Calculated properties

In3Ga3P2As4 (space group Pm)
functional: PBEsol
remark: doubtful: the gap is so narrow that the bands may be crossed or inverted
calculated VBM–CBM gap: 0.1 eV

VSiC2 (space group P3m1, No. 156)
functional: PBEsol
calculated VBM–CBM gap: 0.0 eV

BeGeBi2 (space group R3m)
functional: HSE06
calculated VBM–CBM gap: 0.0 eV

Sn2Cu3Ni3 (space group Amm2, No. 38), (001) in-plane biaxial strain of -3%
functional: PBE
calculated VBM–CBM gap: 0.0 eV

Hf2ZrN4 (space group Pm, No. 6)
functional: HSE06@PBE
calculated VBM–CBM gap: 3.4 eV

CdZnMg4O6 (space group Pm, No. 6)
functional: PBE0
calculated VBM–CBM gap: 4.9 eV

MoWS3Se (space group P3m1, No. 156)
functional: GFN1-xTB (tight binding)
calculated VBM–CBM gap: 1.3 eV

SnGeSeTe (space group Pmn21, No. 31), -0.75% strain applied along the [100] axis
functional: GW (G₀W₀@PBE)
calculated VBM–CBM gap: 0.5 eV